## Fe3Co3Ga2C in P4mm, at 1.5 GPa
GGA-PBE results
change in volume: -0.826 %

## HfS₂Se₂Sn in #156
SevenNet-l3i5+D3(BJ) (machine-learned potential) results
volume: 23.6 Å³/atom